Task: estimate the HSE result for cubic ZrIrCoAl (F-43m).
Answer: wavenumber of the lowest-lying optical phonon at the Brillouin zone centre (negative if imaginary) 162.9 cm⁻¹